Calculated properties

amorphous In-Ga oxide (In:Ga = 3:1), O atom (bonded to 2 In and 1 Ga; 3.61 Å from the defect) at interstitial H (charge -1; as a hydroxyl; nearest metals In at 2.6 Å, In at 2.8 Å, In at 2.8 Å, In at 2.9 Å and Ga at 3.0 Å) by r2SCAN (remark: not checked against measurements; a learned potential made the glass; the structure isn't a minimum in HSE06; it may ionize in a larger cell; metals trap two of the electrons, and in HSE06 such forms are almost never as stable as charge +1; includes a lasting rearrangement of the glass; without the cell's charged background, about 0.2 eV higher per unit of positive charge; with the core hole its sign may differ) => initial-state chemical shift of the O 1s binding energy from its mean in the defect-free film 0.16 eV, change in the atom's initial-state O 1s binding energy on introducing the defect -0.05 eV
low-density non-crystalline InGaZnO4 (mass density 5.24 g/cm³), O atom (bonded to 1 In and 2 Ga; 3.31 Å from the defect) at an O vacancy holding two H (charge 0; as two H on metals; the missing O was bonded to 2 Ga and 1 Zn; nearest metals Ga at 1.9 Å, Zn at 2.1 Å, Ga at 2.2 Å, In at 3.4 Å and Ga at 3.7 Å) by r2SCAN (remark: not checked against measurements; a learned potential made the glass; with the core hole its sign may differ) => initial-state chemical shift of the O 1s binding energy from its mean in the defect-free film 0.33 eV, change in the atom's initial-state O 1s binding energy on introducing the defect 0.10 eV
amorphous InGaO_x (In/Ga = 2/1), O atom (bonded to 3 In and 1 Ga; to 2 In and 1 Ga without the defect; 2.74 Å from the defect) at an O vacancy holding one H (charge -1; as H on metal; the missing O was bonded to 2 In and 1 Ga; nearest metals In at 1.4 Å, In at 1.9 Å, Ga at 2.2 Å, In at 3.4 Å and In at 3.4 Å) by r2SCAN (remark: not checked against measurements; a learned potential made the glass; metals trap two of the electrons, and in HSE06 such forms are almost never as stable as charge +1; without the cell's charged background, about 0.2 eV higher per unit of positive charge; with the core hole its sign may differ) => initial-state chemical shift of the O 1s binding energy from its mean in the defect-free film -0.76 eV, change in the atom's initial-state O 1s binding energy on introducing the defect -0.62 eV
amorphous In-Ga-Zn-O (In:Ga:Zn = 4:2:3), O atom (bonded to 1 In and 3 Zn; 3.72 Å from the defect) at interstitial H (charge -1; as a hydroxyl; nearest metals Ga at 2.3 Å, Zn at 2.5 Å, Zn at 2.5 Å, Zn at 2.5 Å and Ga at 2.6 Å) by r2SCAN (remark: not checked against measurements; a learned potential made the glass; it may ionize in a larger cell; metals trap two of the electrons, and in HSE06 such forms are almost never as stable as charge +1; without the cell's charged background, about 0.2 eV higher per unit of positive charge; with the core hole its sign may differ) => initial-state chemical shift of the O 1s binding energy from its mean in the defect-free film -0.05 eV, change in the atom's initial-state O 1s binding energy on introducing the defect -0.11 eV